## YSi [Cmcm]
RPBE + defect scattering theory results
remark: not checked against measurements; it's magnetic in only some functionals
dilute-limit residual resistivity increase per at.% of excess Y, off-stoichiometry accommodated by vacancies on the Si sublattice: 139 uOhm cm